Simulation summary

| Crystal | Symmetry | Theory | Bulk elastic modulus [GPa] |
|---|---|---|---|
| orthorhombic RbSr₅Cr₈P₈ | Amm2 | r2SCAN+rVV10 | 31 |